First-principles data

compound	case	theory	remark	segregation energy E_seg relative to the centre of the film (negative if favourable) [eV per Gd]
unsupported (-111) nanosheet comprising 6 cationic layers of m-Hf0.5Zr0.5O2 (P21/c)	Hf and Zr in alternate planes, with 2 H2O taken up on each face, doped with 2 Gd for Hf and 1 O vacancy per 44 Å² cell, dopants in the outermost cation layer at the face with the higher vacuum level before doping	one-shot HSE06 on r2SCAN+rVV10 orbitals and geometries	the same calculation in r2SCAN+rVV10 missed its lab check	-0.922